{"formula": "(11-20) Sn2GeSi surface", "sg": "R3m, No. 160", "case": "d_slab = 4.3 Å, hydrogen termination", "xc": "RPBE", "E_vac − E_VBM [eV]": 5.0}
{"formula": "HfSn2S4Se2", "sg": "Cm, No. 8", "case": "sheet, 2-layer stack", "xc": "PBE+D3(BJ)", "remark": "doubtful", "E_vac − E_VBM [eV]": 6.4}
{"formula": "wurtzite AlAs", "sg": "P63mc", "case": "(11-20) surface, 6.1 Å film", "xc": "GGA-PBE", "E_vac − E_VBM [eV]": 5.4, "experiment": "AlAs (F-43m): ionisation energy 6 eV"}
{"formula": "(0 1 0) Ta2O5 surface", "sg": "Cmmm, No. 65", "case": "13.1 Å thick film", "xc": "HSE06@PBE", "E_vac − E_VBM [eV]": 6.8}